β-HfB2O5; r2SCAN, corrected for spin-orbit coupling; calculated E_g (direct): 5.14 eV
rock-salt columbium carbide; r2SCAN+rVV10; rigidity modulus μ of the isotropic aggregate: 218 GPa; aggregate Young's modulus: 532 GPa; orientation-averaged Poisson's ratio: 0.221; elastic stiffness c11: 694 GPa; elastic stiffness c12: 129 GPa; elastic stiffness c13: 129 GPa; vs measured: shear modulus 188 GPa (B1, 300 K), Young's modulus 580 GPa, Poisson's ratio 0.21 (fcc), C11 620 GPa (rock salt, single crystal), C12 200 GPa (rock salt, single crystal)